When the complex formed by a Te-on-P substitution and a missing P atom in GaP (charge +1, spin 1/2, about C1 symmetry, nucleus: P with 4 Ga at 2.33 to 2.37 Å, 2.37 Å from the atom with the most spin) is calculated with r2SCAN on HSE06 geometries (remark: this charge is never the stable one; the isotropic part lacks core polarization), the isotropic component of the phosphorus-31 hyperfine tensor is 115 MHz and the ³¹P anisotropic hyperfine coupling constant b (A∥ = a + 2b) is 18.4 MHz.